Computed values

Calculations on a Si vacancy near the SiO2/relaxed Si0.25Ge0.75(001) interface (0.2 Å into the amorphous SiO2 from interface 1, at a site bonded to 2 O + 2 Si, Fermi level at the VBM of Si0.25Ge0.75, against Si) with r²SCAN (remark: one site in one model; not checked against measurements) yield a formation energy of the 0 charge state of 1.72 eV.
With r2SCAN molecular dynamics, we obtain for the recoil ejection of Mo from the surface of molybdenum (110) (clean starting surface, added sulfur coverage 3.6 nm⁻²) (outward kick perpendicular to the surface on the Mo atom (10 Mo-Mo plus 1 Mo-S surface bonds, 1.68 Å below the top atom), 0.84 nm² supercell at 0 K, one trajectory after 8.081 eV recoil) a F_restoring on Mo at t = 14.41 fs of 3.05 eV/Å, a F_restoring on Mo at t = 26.91 fs of 2.64 eV/Å, a F_restoring on Mo at t = 43.68 fs of 2.11 eV/Å, a F_restoring on Mo at t = 62.7 fs of 1.97 eV/Å, a F_restoring on Mo at t = 80.9 fs of 1.87 eV/Å and a F_restoring on Mo at t = 106.01 fs of 1.40 eV/Å.
Calculations on the step edge parallel to [001] between (110) terraces of iridium (Ir) in Fm-3m (vicinal model: unreconstructed (320), single-height steps, terrace width = 6.8 Å) with LDA on rescaled PBEsol geometries (remark: the same calculation in r2SCAN+rVV10 missed its lab check) yield an energy to form one repeat length of step edge of 329 meV and an E_step per unit length of 85.9 meV/Å.
Calculations on the C–Mg complex (C(B)–Mg(B)) in zinc-blende boron nitride (charge +1, spin 1/2, about Cs symmetry, nucleus: N with 3 B at 1.50 to 1.51 Å and 1 Mg at 1.83 Å, 3.02 Å from the atom with the most spin, mean of 2 alike) with HSE yield a ¹⁴N A-tensor eigenvalue of smallest magnitude of -0.90 MHz, an intermediate-magnitude principal value of the ¹⁴N hyperfine tensor of -0.93 MHz, a largest-magnitude principal value of the ¹⁴N hyperfine tensor of 6.22 MHz and a core-polarization correction to the ¹⁴N Fermi-contact hyperfine coupling of -2.26 MHz.
Calculations on the reaction As-Se + HCl → As-Cl + H-Se of one molecule with one As-Se bond in amorphous-phase As2Se3 (lowest value found among bonds of this type) with r2SCAN+rVV10 (remark: barely checked against measurements; a learned potential made the glass; probably about 0.2 eV too low, to judge by coupled cluster on molecules; the attacked bond doesn't fully break) yield an E(TS) − E(free molecule) − E(empty glass) of 0.29 eV.
Calculations on the Ga–N complex (Ga(Al)–N(i)) in aluminum nitride (AlN) (charge +1, spin 1, about Cs symmetry, nucleus: N with 1 N at 1.27 Å, 1 Al at 1.90 Å and 1 Ga at 1.96 Å, part of the defect and with the most spin) with PBEsol on HSE06 geometries yield an a_iso(¹⁴N) of 5.77 MHz, a ¹⁴N dipolar HFCC A_dip (A∥ = A_iso + 2A_dip) of 11.2 MHz, a ¹⁴N NQCC of -0.79 MHz and a spin density integrated over the atom's Voronoi cell of 0.790 electrons.
With DFT-LDA, we obtain for wurtzite AlN:Si with 6.25% cation-site substitution and 2.08% of cation sites vacant for charge compensation ((0001) film, biaxial strain ε = -3%, one Al44Si3N48 quasirandom cell, lowest-lying unconstrained +P to −P path found, 48 f.u.) (remark: not checked against measurements) an activation barrier for ferroelectric switching of 83.5 meV per formula unit.
With PBEsol + Kubo-Greenwood, we obtain for antisite disorder in CoAl in Pm-3m (long-range order parameter 0.00, where 1 is ordered and 0 random, begun with parallel moments, atoms at rest, averaged over directions, two spin channels in parallel) (remark: not checked against measurements; spin mixing could raise it; the lattice partly rebuilt itself on relaxing; a cell changed shape, which a film might not allow) a residual electrical resistivity of 148 uOhm cm.